Formula  Space group  Case  Functional  DOS near E_F (about ±0.2 eV) [states/eV per atom]  Spin polarization ratio near the Fermi energy [%]  Maximum spin magnetic moment on a single atom [μB]
RuFe2Ni  P4/mmm  pressure: 5 GPa  DFT (LDA)  1.329  -13.87  2.145